Q: What does ωB97M-V//PBE0-D3(BJ) give for the gas-phase reaction CH3CH(CH3)NCCHNC(CH3)CH3 → CH3C(CH3)NCHCN + CH3CHCH3 (remark: not checked against measurements)?
A: The molar enthalpy of reaction at 298 K is 185.4 kJ mol⁻¹.

Task: estimate the r²SCAN-D4//ωB97X-D3(BJ) result for the gas-phase addition pathway from OsO₄ + Si₂H₆ to OsO₂(SiH₃O)₂ (remark: not checked against measurements).
Answer: enthalpy change from reactants to products at 298 K -207.4 kJ mol⁻¹